Simulation summary

Calculations on the (100) surface of BiSb3Te6 (space group Imm2) (6.5 Å film) with SevenNet-l3i5 (machine-learned potential) yield an E_surf of 0.17 J/m^2.

Calculations on MgTi₂Pt₂(1 0 0) (space group P4/mbm) (t_film = 11.3 Å) with PBEsol yield an E_surf of 2.36 J/m^2.

Calculations on RbK₂NbO₄(1 0 0) (space group I4̄2m) (t_film = 11.8 Å) with SevenNet-l3i5 (machine-learned potential) yield an E_surf of 0.34 J/m^2.

With HSE06, we obtain for Cr₂TeO₆(0 0 1) (space group P4₂/mnm) (t_film = 9.1 Å) an E_surf of 2.08 J/m^2.

With r2SCAN+rVV10, we obtain for gallium vanadate(1 1 0) (space group Cmcm) (t_film = 9.2 Å) an E_surf of 2.38 J/m^2.

With PBEsol+U, we obtain for the (1 0 0) facet of vanadium dioxide(R) (t_film = 4.5 Å) (remark: doubtful: it includes the strain energy of another functional's geometry) an E_surf of 0.89 J/m^2.

Calculations on AgBiSF₂(1 0 0) (space group Cmcm) (t_film = 5.7 Å) with PET-MAD-S 1.6 (machine-learned potential) yield an E_surf of 0.44 J/m^2.

With MACE-MPA-0 (machine-learned potential), we obtain for SrIr₂SnSb(1 0 0) (space group P4/nmm) (t_film = 8.8 Å) an E_surf of 0.80 J/m^2.

Calculations on PtAg(101̄1) (space group R3̄m) (t_film = 9.6 Å) with EAM (force field) yield an E_surf of 1.59 J/m^2.

Calculations on Pb₃Se₂Te(1 1 0) (space group P2/m) (t_film = 7.6 Å) with PBEsol yield an E_surf of 0.41 J/m^2.

With HISS, we obtain for BaMo₃Se₃(101̄0) (space group P6₃/m) (t_film = 7.7 Å) (remark: doubtful: it includes the strain energy of another functional's geometry) an E_surf of 0.36 J/m^2.

With r2SCAN, we obtain for InAlS₂(0 1 0) (space group Ima2) (t_film = 18.0 Å) an E_surf of 0.42 J/m^2.

Calculations on MoNi₂Si₂(1 0 0) (space group P4/mbm) (t_film = 13.4 Å) with PBEsol yield an E_surf of 2.47 J/m^2.

With MACE-MPA-0 (machine-learned potential), we obtain for MgNi₂Si₂(1 0 0) (space group I4/mmm) (t_film = 5.7 Å) an E_surf of 1.27 J/m^2.

Calculations on ScAlTa₂O₈(0 1 0) (space group Cmmm) (t_film = 10.1 Å) with HSEsol (remark: doubtful: it includes the strain energy of another functional's geometry) yield an E_surf of 0.60 J/m^2.

With HSE06, we obtain for In₃BiTe₄(1 0 0) (space group I4/mmm) (t_film = 12.5 Å) (remark: doubtful: it includes the strain energy of another functional's geometry) an E_surf of 0.20 J/m^2.